Computed values

- Sn$_{2}$ZnCdSb$_{4}$ [#40]: DFT-PBEsol electronic DOS in a window of about ±0.4 eV centered on the Fermi energy 0.180 states/eV per atom
- TiRu3P2 [Pmc21], (010) surface, 6.8 Å film: DFT-r2SCAN (remark: doubtful: the average over energy may be far from the value at the Fermi level itself, and can even change the other way) electronic DOS in a window of about ±0.2 eV centered on the Fermi energy 0.550 states/eV per atom
- Zr$_{2}$Br$_{3}$Cl$_{3}$ [#189], F incorporated on the Cl sublattice (F$_\text{Cl}$), 1/9 substitution: HSE06+D3(BJ) calculated width of the largest electronic gap close to E$_{F}$ 1.802 eV, calculated E$_{gap}$ (HOMO-LUMO) 1.033 eV
- Ga$_{6}$NP$_{3}$As$_{2}$ [#6], neutral P antisite on the As site (P$_\text{As}$) (site 2 of 2), 24-atom supercell: M05 (remark: doubtful) calculated width of the largest electronic gap close to E$_{F}$ 0.941 eV, calculated E$_{gap}$ (HOMO-LUMO) 0.941 eV
- LiRbTe [#129], Ba incorporated on the Rb sublattice (Ba$_\text{Rb}$), 1/16 substitution: DFT-r2SCAN (remark: doubtful: the moment doesn't fit the electron count, so bands are partly filled on this k-mesh) total spin magnetic moment of the cell 0.750 Bohr magnetons, maximum spin magnetic moment on a single atom 0.204 Bohr magnetons
- AlLa$_{3}$MgS$_{7}$ [#173], Se incorporated on the S sublattice (Se$_\text{S}$) (site 3 of 3), 1/14 substitution: DD-r2SCANH calculated width of the largest electronic gap close to E$_{F}$ 3.876 eV, calculated E$_{gap}$ (HOMO-LUMO) 3.876 eV
- Mn3Pt12Ga [P4/mmm]: DFT-PBEsol maximum spin magnetic moment on a single atom 3.736 Bohr magnetons
- (1 1 0) In$_{2}$SbTe surface [#123], film thickness 9.1 Å: MACE-MPA-0 (machine-learned potential) γ$_{surf}$ 0.23 J/m2
- Ti4RhCo [P4/mmm], neutral Rh vacancy, 24-atom cell: DFT-r2SCAN electronic DOS in a window of about ±0.4 eV centered on the Fermi energy 0.802 states/eV per atom, spin polarization near E$_{F}$ 6.86 %, maximum spin magnetic moment on a single atom 1.245 Bohr magnetons
- MoNb$_{2}$HfC$_{4}$ [#12]: MACE-MPA-0 (machine-learned potential) (remark: without LO-TO splitting) highest Γ-point phonon frequency 667 cm^-1
- thortveitite-type Sc$_{2}$Si$_{2}$O$_{7}$, Cr incorporated on the Si sublattice (Cr$_\text{Si}$), 1/8 substitution: DFT-r2SCAN total spin magnetic moment of the cell 2 Bohr magnetons
- (1 0 0) In$_{5}$P$_{4}$Sb surface [#44], film thickness 8.5 Å: mTASK E$_{vac}$ − E$_{CBM}$ 3.00 eV
- (1 0 0) CdBeSe$_{2}$ surface [#33], film thickness 10.1 Å: TASK ionization energy 6.09 eV
- Cs2PbCl6 [P-3], neutral O interstitial, 27-atom cell: revM11 (remark: doubtful) calculated width of the largest electronic gap close to E$_{F}$ 7.350 eV
- CoMg3In [P4/mmm]: DFT-r2SCAN (remark: doubtful: the cell and its end members may not have kept one structure) alloy formation enthalpy from the Pm$\bar{3}$m parent compounds CoIn$_{4}$ and CoMg$_{4}$ -66.33 meV per atom
- AlTa$_{3}$C$_{2}$ MAX phase, Li incorporated on the Al sublattice (Li$_\text{Al}$), 1/8 substitution: r2SCAN+SOC electronic DOS in a window of about ±0.4 eV centered on the Fermi energy 0.271 states/eV per atom
- Pd$_{6}$SrSb$_{4}$ [#187]: DFT-PBEsol electronic DOS in a window of about ±0.4 eV centered on the Fermi energy 0.455 states/eV per atom
- (0 1 0) RaS$_{2}$ surface [#15], film thickness 7.2 Å: DFT-PBEsol γ$_{surf}$ 0.60 J/m2
- Fe$_{3}$Ta$_{2}$Ti [#123], Ru incorporated on the Fe sublattice (Ru$_\text{Fe}$) (14-fold site), 1/12 substitution: DFT-PBEsol substitutional energy -0.41 eV
- Co$_{2}$IrW [#63]: DFT-HSE06 (remark: doubtful: it includes the strain energy of another functional's geometry) formation energy per atom -0.04 eV per atom
- Zn$_{2}$Cd$_{2}$La$_{4}$Sb$_{3}$PO$_{4}$ [#42]: DFT-HSE06 (remark: doubtful: it includes the strain energy of another functional's geometry) alloy formation enthalpy from the P$\bar{4}$m2 parent compounds La$_{2}$CdZnSb$_{2}$O$_{2}$ and La$_{2}$CdZnP$_{2}$O$_{2}$ 11.41 meV per atom
- (0 1 0) NiNaO$_{2}$ surface [#14], film thickness 13.5 Å: DFT-HSE06 calculated band-gap energy 2.08 eV
- In$_{3}$Ag [#221], neutral Ag antisite on the In site (Ag$_\text{In}$) (8-fold site), In-rich limit, 24-atom supercell: DFT-PBEsol (remark: doubtful) formation enthalpy -0.33 eV
- Mn$_{2}$ZrLiSe$_{6}$ [#164], neutral Zr antisite on the Se site (Zr$_\text{Se}$) (next to 3 Li and 3 Mn), 30-atom supercell: PBEsol+DMFT long-time d-shell moment in the paramagnet (maximum over sites) 3.743 Bohr magnetons, maximum instantaneous local moment of a d shell 3.876 Bohr magnetons
- CaCoNi2Ga4 [R-3m], (11-20) surface, 4.0 Å film: DFT-PBEsol γ$_{surf}$ 1.37 J/m2
- V2Al3 [P4/m], Cd substituting for Al (next to 6 Al and 6 V), 1 in 18: DFT-PBEsol electronic DOS in a window of about ±0.4 eV centered on the Fermi energy 0.713 states/eV per atom
- (1 0 0) Ga$_{2}$BaSi$_{2}$ surface [#63], film thickness 8.5 Å: DFT-HSE06 work function 3.21 eV
- tetragonal YC2 [I4/mmm], Mo substituting for Y, 1 in 16: DFT-HSE06 electronic DOS in a window of about ±0.4 eV centered on the Fermi energy 0.208 states/eV per atom
- MoCuO$_{4}$-III, Ti incorporated on the Cu sublattice (Ti$_\text{Cu}$), 1/4 substitution: DFT-r2SCAN (remark: not the ground state) total spin magnetic moment of the cell 1 Bohr magnetons, maximum spin magnetic moment on a single atom 0.342 Bohr magnetons
- Mo$_{2}$WZrS$_{8}$ [#187]: DFT-r2SCAN electronic DOS in a window of about ±0.4 eV centered on the Fermi energy 0.137 states/eV per atom
- SnV$_{3}$Ta$_{2}$ [#194], neutral Ta antisite on the Sn site (Ta$_\text{Sn}$), 36-atom supercell: DFT-HSE06 electronic DOS in a window of about ±0.4 eV centered on the Fermi energy 0.757 states/eV per atom
- Zn$_{5}$Pd$_{4}$Sr$_{2}$ [#69], neutral Zn vacancy defect (Vac$_\text{Zn}$) (site 3 of 3), 33-atom supercell, elemental reference states: DFT-r2SCAN formation enthalpy 1.26 eV